crystal	space group	system	theory	result
(100)-oriented HfZrSn surface	No. 129	6.1 Å slab	N12	WF 3.49 eV
PtAuBi6	No. 12	-	DFT (r2SCAN)	N(E) within ~0.4 eV of EF 0.473 states/eV per atom
MgZnSiO4	No. 12	neutral Si-site vacancy, supercell size: 28 atoms	r2SCAN+D3(BJ)	net spin magnetisation per cell 4 μB; maximum site-projected spin moment 0.833 μB
(10-10)-oriented Ti2ZnN MAX phase surface	-	12.9 Å slab	GAM	theoretical E_gap 0.00 eV